Computed values

TaAsO4 in Pc / r²SCAN / hole mass m_h at 4 degrees from [10−1] 0.75 mₑ / hole mass m_h at 3 degrees from [101] 1.9 mₑ / m*_h,b 8.4 mₑ
LiBeGaCl4 in #11 / r2SCAN+rVV10 / effective mass of holes at 12° to the ab-plane normal 0.57 mₑ / hole mass 12° off the a-axis 1.6 mₑ / m*_h,b 1.8 mₑ